otherwise H-covered 4H-SiC(000-1), reaction SiHCl(g) → SiHCl* (addition to dangling bonds; one Si atom bonds to the bare site) at a bare C atom, a neighbouring C bears H, 0.98 nm² cell by r2SCAN+rVV10 => Si-C internuclear distance across the new bond in the optimized product structure 1.85 Å